DFT results

compound	case	functional	remark	Zn 2p3/2 core-level binding energy (CLBE, from the surface's pre-adsorption vacuum level, aligned to one measured peak) [eV]
hydroxylated wurtzite ZnO(0001) with a bridging OH density of 5.6 × 10¹⁴ cm⁻²	surface Zn atom (bonded to 3 O, and to S of the adsorbate; 1.4 Å below the adsorbate-free surface's top heavy atom) beside intact adsorbed H2S, coverage 0.92 per nm²	HSE06 ΔSCF on r2SCAN+rVV10 geometries	its lab check passed, but had no case like this; the slab has an unscreened polarization field; the slab's own field lowers the top's lines by roughly 0.2 eV against the substrate's; its calibration, in a metal, may not carry over; at best metastable, as a reacted form is lower; a bond of the surface opens	1024.56